Crystal; Symmetry; System; observed; Functional; Remark; Result
the gas-phase dissociation GaH(OtBu) → GaH + OtBu; -; -; -; r2SCAN-D4//ωB97X-D3(BJ); not checked against measurements; bond dissociation energy at 0 K 2.52 eV
gas-phase reaction ZnCl2 + HF → ZnFCl + HCl; -; -; -; PBE0-D3(BJ); not checked against measurements; "reaction enthalpy at 298 K 63.8 kJ mol⁻¹; entropy of reaction, ΔS_rxn (T = 298 K, P = 1 bar) 9 J/(mol K)"
bare RuAl(110); -; F atom (bonded to 2 Al and Ru of the surface) of reacted WF6 (split into F4W (on Al and Ru) and 2 × F (on Al and Ru)), coverage 1.00 per nm²; -; r2SCAN ΔSCF on r2SCAN+rVV10 geometries; "not checked against measurements; other products may be lower"; "F 1s core-electron binding energy shift (ΔCEBE) relative to F bound to W in an isolated WF6 molecule once the adsorbate-free substrate's work function is added -3.97 eV; initial-state term of ΔE_B(F 1s) relative to F attached to W in WF6 gas, after adding the work function Φ of the adsorbate-free surface -1.17 eV; final-state contribution to the F 1s core-level shift relative to F bonded to W in gas-phase WF6, with the work function of the adsorbate-free surface added -2.80 eV"
copper; Fm-3m; brittle cleavage along a (111) sheet of Zn solutes occupying Cu lattice sites, 4.52 Zn per nm² or 1 per 4 primitive cells of the plane, neutral cell, cut between atomic planes 2.06 Å apart; -; r²SCAN; -; "unrelaxed E_sep (opening δ = 0.25 Å) 0.270 J m-2; unrelaxed E_sep (opening δ = 0.45 Å) 0.668 J m-2; unrelaxed E_sep (opening δ = 0.65 Å) 1.081 J m-2; unrelaxed E_sep (opening δ = 0.9 Å) 1.541 J m-2; unrelaxed E_sep (opening δ = 1.4 Å) 2.199 J m-2; unrelaxed E_sep (opening δ = 2.2 Å) 2.717 J m-2"
Co(0001) with one atom added on the surface; -; reaction Co* + 3 CO(g) → Co(CO)3(g) at the added Co atom (originally bonded to 3 Co), 1.31 nm² cell; -; r2SCAN+rVV10; not checked against measurements; energy change of the overall reaction per etched atom -1.42 eV
aqueous cleavage of the Si-Si bond of Si(BH3⁻)(SiH3)(OH)-SiH3 (a cluster model of silicon with boron) by water; -; 3 further explicit waters, in pure water, direct path with no adduct; -; ωB97M-V/SMD//B3LYP-D4; this method missed its lab check; "Δ‡G at 25 °C (greatest increase from the reactants or any preceding local minimum) 110.2 kJ mol⁻¹; log10 of the reaction rate per bond in 1/s from the Eyring equation for pure water at 25 °C -6.5"
gaseous Hf(NHMe)4; -; name: tetrakis(methylamido)hafnium; -; binary-encounter-Bethe (BEB) theory on Hartree-Fock orbitals with an ωB97M-V threshold; "not checked against measurements; Hartree-Fock's electronic state may differ from DFT's"; "total electron-impact ionization cross section at the peak 25.7 Å²; position of the maximum in the electron ionisation cross-section 75 eV"
gas-phase dissociation SiF3(OtBu) → SiF2(OtBu) + F; -; -; -; PBE0-D3(BJ)//ωB97X-D3(BJ); not checked against measurements; bond dissociation energy at 0 K 6.77 eV
diamond cubic Si; Fd-3m; interstitial Co, net spin 2 μB at charge +1 and 1 μB at charge 0; -; r²SCAN; the spin is unsure; "ΔQ (+1/0) 0.59 amu^½ Å; largest atomic displacement between the +1 and 0 charge states 0.03 Å"
PtSi; Pnma; (111) surface, outer planes as cut: Pt/Si/Si/Pt at depths of 0.0/0.1/0.2/0.3 Å, axes: 5.7 × 3.6 × 6.0 Å; PtSi (Pnma): work function 5.4 eV (approximate mid-value of reported values); optB88-vdW//rev-vdW-DF2; not checked against measurements; work function 4.96 eV
fluorine substituting for oxygen in amorphous indium gallium oxide with In:Ga = 1:5; -; at an O site originally bonded to Ga at 1.84 Å, Ga at 1.87 Å, In at 2.09 Å; -; HSE06 (relaxed in HSE06); "a learned potential made the glass; not checked against measurements; one site in one model; includes a lasting rearrangement of the glass"; "reaction energy E_r for occupying the vacant O site from ½F2 (charge state going from 0 to +1, electron chemical potential at the CBM, negative if downhill) -4.04 eV; reaction energy E_r for occupying the vacant O site from ½F2 (charge state going from +2 to +1, electron chemical potential at the CBM, negative if downhill) -5.60 eV"
aluminium nitride; P63mc; extrinsic SF on (0001); -; r²SCAN; -; "dilatation normal to the fault plane 0.105 Å; change in electron potential energy across the fault in the direction of the cation face -0.863 eV"
monoclinic zirconium(IV) oxide; -; Zr vacancy, charge -1, spin 1/2, about C1 symmetry, nucleus: O with 2 Zr at 1.92 to 1.97 Å, 2.57 Å from the atom with the most spin; -; PBEsol on HSE06 geometries; the state is in doubt; "¹⁷O A_iso -4.47 MHz; ¹⁷O anisotropic HFCC A_aniso (A∥ = A_iso + 2A_aniso) -5.11 MHz; ¹⁷O C_Q 1.13 MHz; site spin magnetisation (Voronoi-cell integration) 0.032 electrons"
OH⁻ attack in water that opens the Si(OH)2O(SiH2O)2 ring (a cluster mimicking strained SiO2) at the Si–O bond of Si(OH)2-O; -; 3 further explicit waters, etchant at 1 mol/L, associative path; -; PBE0-D3(BJ)/SMD//B3LYP-D4; this method missed its lab check; "Δ‡G at 25 °C (greatest increase from the reactants or any preceding local minimum) 60.9 kJ mol⁻¹; per-bond log10 TST rate (rate in s⁻¹) for 1 M etchant at T = 25 °C 2.1"
reaction Al(C2H5)3* → Al(C2H5)2* + C2H5* on Al-terminated θ-CuAl2(001) precovered with 2.2 dmap per nm²; -; 1.83 nm² cell, dmap: 1-dimethylamino-2-propoxide; -; harmonic transition-state theory on RPBE//rev-vdW-DF2; "the surface itself rearranges; it may split as it lands; the layer rearranges into a higher form than its reference, and a lower one may exist; may be too fast, as any rise to the separated fragments isn't counted; the reactant is unbound in this method, so this means little"; "log10 of the rate constant of the forward reaction in s⁻¹ at 200 °C 1.0; log10 of the rate constant of the forward reaction in s⁻¹ at 300 °C 2.9; log10 of the rate constant of the forward reaction in s⁻¹ at 400 °C 4.2"
gas-phase dissociation TaF5(PH3)⁻ → TaF4(PH3)⁻ (as loosely held pieces) + F; -; -; -; ωB97M-V//ωB97X-D3(BJ); not checked against measurements; ΔE of dissociation at 0 K 5.32 eV
amorphous In-Ga-Zn oxide (In:Ga:Zn = 4:1:1); -; O atom (bonded to 2 In and 2 Zn at 2.01 to 2.22 Å), defect-free, quenched sample 2; -; r2SCAN with semicore states; "such values missed their lab check; a learned potential made the glass"; ¹⁷O C_Q -2.02 MHz
a-InGaZnO4 (cooling rate 270 K/ps); -; "O atom (bonded to 1 In, 2 Ga and 1 Zn; 2.83 Å from the defect) at an O vacancy holding one H (charge -1; as H on metal; the missing O was bonded to 2 In and 1 Ga; nearest metals Zn at 1.5 Å, In at 1.9 Å, Zn at 2.1 Å, Zn at 2.6 Å and Ga at 3.0 Å)"; -; HSE06 on r2SCAN geometries; "such values missed their lab check; a learned potential made the glass; metals trap two of the electrons, and in HSE06 such forms are almost never as stable as charge +1; includes a lasting rearrangement of the glass"; ¹⁷O C_Q -3.23 MHz
Al5Mo; R-3c; r2SCAN structure; -; PBEsol + Boltzmann transport with a constant relaxation time; the same calculation in r2SCAN missed its lab check on Hall coefficients for a constant mean free path; "ordinary Hall coefficient for B ∥ a and ω_cτ ≪ 1 at 295 K (R_H < 0 for electrons) -1.93 ×10⁻¹⁰ m³/C; ordinary weak-field Hall coefficient at 295 K with the field along the c axis (negative for electron-like carriers) -2.86 ×10⁻¹⁰ m³/C; direction-averaged initial slope dρ_H/dB of the ordinary Hall resistivity at 295 K (negative if electron-like) -2.24 ×10⁻¹⁰ m³/C"
isolated Ar⁰–Br⁰ atom pair; -; lowest electronic state found, relative to the separate atoms; -; scalar-relativistic PBE0; not checked against measurements; "pair interaction energy at an interatomic distance of 1.1 Å 82.77 eV; pair interaction energy at an interatomic distance of 1.2 Å 55.21 eV; pair interaction energy at an interatomic distance of 1.3 Å 37.38 eV; pair interaction energy at an interatomic distance of 1.4 Å 25.97 eV; pair interaction energy at an interatomic distance of 1.5 Å 18.58 eV; pair interaction energy at an interatomic distance of 1.6 Å 13.27 eV"
the aqueous equilibrium [NbF6]⁻ + F⁻ ⇌ [NbF7]²⁻; -; -; -; ωB97M-V/SMD//B3LYP-D4 with no outer waters; "this method missed its lab check; the method's mean absolute error on like measurements is 8.1 log units"; "base-10 logarithm of the binding constant K at 25 °C 7.7; Δ_rG⦵(25 °C) -43.9 kJ mol⁻¹"
ZrO2 with the monoclinic P21/c structure, Sc acceptors on 6.25% of the cation sublattice, O-site vacancies (1.56%) providing charge compensation; -; clamped to the polar phase's (001) plane at -2% biaxial strain, in its own lowest orientation, one quasi-random Zr30Sc2O63 cell; -; r2SCAN+rVV10; not checked against measurements; "shortest axis of the pseudocubic unit cell 4.959 Å; intermediate pseudocubic lattice parameter 5.155 Å; longest pseudocubic lattice parameter 5.370 Å"
KRh2P2; I4/mmm; r2SCAN structure; -; r2SCAN + spin-orbit coupling + Boltzmann transport with a constant relaxation time; "the same calculation in r2SCAN missed its lab check on Hall coefficients for a constant mean free path; a component's sign depends on the scattering that is assumed; so anisotropic that a polycrystal's value can lie far from the mean; numerically unsure, as it hardly conducts in one direction"; "ordinary Hall coefficient for B ∥ a and ω_cτ ≪ 1 at 295 K (R_H < 0 for electrons) 1.70 ×10⁻¹⁰ m³/C; ordinary weak-field Hall coefficient at 295 K with the field along the c axis (negative for electron-like carriers) -5.26 ×10⁻¹⁰ m³/C; direction-averaged initial slope dρ_H/dB of the ordinary Hall resistivity at 295 K (negative if electron-like) -0.617 ×10⁻¹⁰ m³/C"
splitting of adsorbed H2 into 2 adsorbed hydrogen atoms on the rhodium (111) surface carrying 1.3 cyclopentadienyl groups per square nanometer; -; 1.57 nm² cell; -; harmonic transition-state theory on optB88-vdW//rev-vdW-DF2; the same calculation in rev-vdW-DF2 missed its lab check on clean surfaces' barriers; "log10 of the reverse rate coefficient in s⁻¹ per surface site at 300 °C, for unit coverages of the reacting species 8.4; log10 of the reactive sticking probability at 300 °C, assuming no blocking by the layer 0.0"